Calculated properties

According to r2SCAN+rVV10, the ligand transfer F* + Hhfac → hfac* + HF, which hands hfac to the added Ga atom (originally bonded to 6 F) on GaF$_3$(01$\bar{1}$2) with a single GaF$_3$ unit added (2.01 nm² cell) has a ZPE(TS) − ZPE(adsorbed state) of -0.07 eV, a ΔZPE‡ (separated reactants → TS) of -0.06 eV and a zero-point correction to the adsorption energy before reaction of 0.01 eV. At the r2SCAN+rVV10 level, the etch step (*N)Si(OH)3 + H2O(g) + H2O(g) → *NH + H2O(g) + Si(OH)4(g) (H2O breaking the last Si-N back bond, with a second H2O as the proton's relay; once the site has reacted with 2 H2O) on non-crystalline Si$_3$N$_4$ with surface concentrations [NH$_2$] = 4.3 nm⁻² and [NH] = 4.3 nm⁻² (at the Si that starts bonded to O at 1.62, O at 1.64, O at 1.64 and N at 1.75 Å, whose 1.75 Å bond breaks, 1.16 nm² cell) (remark: one patch of a glass that a learned potential made; one site of one small amorphous model; the surface is metastable, as it has a lower form) shows a ΔE$_{ZPE}$, adsorbed reactant to TS of -0.02 eV, a zero-point correction to the barrier measured from the separated reactants of 0.15 eV and a zero-point energy correction to the co-adsorption energy of the two reactant molecules of 0.17 eV.